First-principles data

formula  symmetry  system  method  remark  result
CrNbRuSe6  P-1  -  r2SCAN+rVV10  the magnetic order is undecided  maximum local magnetic moment 2.67 μB; saturation magnetisation μ_0M_s 0.14 T; absolute value of the spin polarization at EF 35 %; energy change from FM to the most stable non-FM ordering 0.0 meV per magnetic atom
Y2MoO7  Immm  -  r2SCAN+rVV10  -  computed band gap 0.52 eV
bismuth tin oxide (Bi₂Sn₂O₅)  P2₁/c  -  r2SCAN+rVV10  -  net magnetic moment μ 0.00 μB/atom
Ni4AlAs3  P-6m2  -  r2SCAN+DMFT at 600 K with a fixed double counting  -  magnetic-ion share of the DMFT DOS at the gap edge where that share is smaller (0 if gapless or if a wide band sets the gap) 0.00 %
Ca₂Fe₂As₃P  Pm  -  DFT-r2SCAN  -  maximum local magnetic moment 2.70 μB; saturation magnetisation μ_0M_s 0.00 T; absolute value of the spin polarization at EF 0.00 %
Mn-Ir-Al compound Mn₂IrAl  P4/mmm  -  DFT-r2SCAN  -  net magnetic moment μ 0.00 μB/atom
molybdenum silicide (Mo₇Si₃)  P2/m  -  DFT-r2SCAN  -  net magnetic moment μ 0.00 μB/atom
chalcopyrite BeSiN₂  I4̄2d  -  DFT-r2SCAN  -  shear modulus 188.4 GPa; Young modulus 447 GPa
Ba₅GeN₂  Pmmn  no spin  DFT-r2SCAN  -  density 4.96 g/cm3; cohesive energy (E_coh) 3.53 eV/atom
barium mercury tin telluride (BaHgSnTe₄)  Ama2  -  r2SCAN+rVV10  -  formation enthalpy -0.74 eV/atom
yttrium nickel titanium sulfide (YNiTiS₅)  P3  -  r2SCAN+rVV10  -  density 3.71 g/cm3; decomposition energy ΔEd (compound minus competing phases) 76 meV atom⁻¹; cohesive energy (E_coh) 5.10 eV/atom; DOS at EF 0.21 per eV per atom
silver zinc iodide (Ag₂ZnI₄)  I4̄  -  DFT-HSE06  -  computed band gap 3.16 eV
strontium manganese cobalt germanide (SrMn₂Co₂Ge₃)  P4mm  (1 0 3)-oriented surface  DFT-r2SCAN  -  surface energy 0.86 J m-2
SbI₂Cl  P1̄  -  DFT-HSE06  -  computed Eg (direct) 3.04 eV
zinc gallium selenide (ZnGaSe₂)  P4/nmm  -  r2SCAN+rVV10  -  net magnetic moment μ 0.00 μB/atom
Sn₄As₂Se  C2/m  -  r2SCAN+rVV10  -  formation enthalpy -0.17 eV/atom